Simulation summary

When fcc Cu Σ5(210)[001] STGB (Al on a host site at the boundary) (0 K tensile test normal to the GB at fixed cross section, one Al solute per 0.14 nm² of GB, bicrystal model with 30 sites, 3.6 Å smallest width and 12 Å GB spacing, elongation relative to the clean bicrystal, tension positive) is calculated with DFT-PBEsol (remark: not fully relaxed), the normal stress σn (ε = 25.5%) is 14.1 GPa and the normal stress σn (ε = 27%) is 14.1 GPa.
We ran DFT-r2SCAN on a perfect crystal of hcp Ru (pulled normal to (11-21) at 0 K with the lateral lattice held and no shear, in its smallest cell, which allows no slip, tension positive) and found that its normal stress σn (ε = 0%) is 0.0 GPa, its normal stress σn (ε = 3%) is 16.0 GPa, its normal stress σn (ε = 6%) is 27.9 GPa, its normal stress σn (ε = 9%) is 36.4 GPa, its normal stress σn (ε = 12%) is 42.2 GPa and its normal stress σn (ε = 15%) is 45.8 GPa.
We ran DFT-PBEsol on the Σ5 (310)[001] symmetric tilt grain boundary in bcc Mo (elongated normal to the grain boundary at 0 K with transverse dimensions constrained, 52-site bicrystal of least width 5.2 Å, boundaries separated by 13 Å, 520 eV plane-wave cutoff, strain based on the clean bicrystal's length, positive values tensile) and found that its normal stress σn (ε = 0%) is -0.3 GPa, its normal stress σn (ε = 3%) is 11.1 GPa, its normal stress σn (ε = 6%) is 20.3 GPa, its normal stress σn (ε = 9%) is 27.3 GPa, its normal stress σn (ε = 10.5%) is 30.1 GPa and its normal stress σn (ε = 11.25%) is 31.3 GPa.
When Cd substituting for Ti at the (11-21)[1-100] symmetric tilt grain boundary in hcp Ti (one Cd atom per 0.25 nm² of boundary, pulled along its normal at 0 K with the lateral lattice held, 36-site bicrystal 5.1 Å across at its narrowest with boundaries 13 Å apart, strain counted from the clean bicrystal's length, tension positive) is calculated with DFT-r2SCAN (remark: a lower structure of the boundary may exist; the cell's two boundaries interact; the boundary hardly binds this guest, so it's unlikely to reach this coverage; not fully relaxed), the normal stress σn (ε = 16.5%) is 10.3 GPa and the normal stress σn (ε = 18%) is 9.9 GPa.
We ran RPBE on the substitutionally Hg-doped Σ9 (221)[11̄0] symmetric tilt boundary in fcc Al (0 K tensile test normal to the GB at fixed cross section, one Hg solute per 0.48 nm² of GB, bicrystal model with 80 sites, 5.6 Å smallest width and 14 Å GB spacing, elongation relative to the clean bicrystal, tension positive) (remark: not fully relaxed) and found that its normal stress σn (ε = 18%) is 4.0 GPa and its normal stress σn (ε = 21%) is 4.1 GPa.
We ran DFT-PBEsol on the Σ3 (111)[11̄0] symmetric tilt grain boundary in CsCl-type RhAl (elongated normal to the grain boundary at 0 K with transverse dimensions constrained, 28-site bicrystal of least width 4.2 Å, boundaries separated by 12 Å, 450 eV plane-wave cutoff, strain based on the clean bicrystal's length, positive values tensile) and found that its normal stress σn (ε = 0%) is 0.2 GPa, its normal stress σn (ε = 3%) is 8.3 GPa, its normal stress σn (ε = 6%) is 14.4 GPa, its normal stress σn (ε = 9%) is 18.8 GPa, its normal stress σn (ε = 10.5%) is 20.5 GPa and its normal stress σn (ε = 11.25%) is 21.2 GPa.
We ran DFT-PBEsol on the fcc-Au Σ3 (111)/[11̄0] STGB (elongated normal to the grain boundary at 0 K with transverse dimensions constrained, 12-site bicrystal of least width 2.9 Å, boundaries separated by 14 Å, 450 eV plane-wave cutoff, strain based on the clean bicrystal's length, positive values tensile) and found that its normal stress σn (ε = 13.5%) is 12.4 GPa and its normal stress σn (ε = 15%) is 13.2 GPa.